Calculated properties

HgC12N6H8Cl2 (space group P-1, triclinic) by r²SCAN+rVV10 -> E_hull 347 meV/atom, E_coh per atom 4.89 eV per atom, mass density 2.53 g/cm3, SOC-corrected formation energy 0.049 eV per atom
ordered K0.75Na0.25Te (space group Immm, orthorhombic) by r²SCAN+rVV10 -> E_hull 88 meV/atom, E_coh per atom 2.64 eV per atom, mass density 3.36 g/cm3, SOC-corrected formation energy -0.897 eV per atom